- cubic magnesia in Fm-3m, Na–B defect pair (Na_Mg–B_Mg), charge +1, spin 1/2, about C1 symmetry, nucleus: Mg with 6 O at 2.02 to 2.15 Å, 2.02 Å from the atom with the most spin: DD-PBE0 on HSE06 geometries (remark: the sign means little, as η is near 1) ²⁵Mg quadrupolar coupling constant CQ -2.39 MHz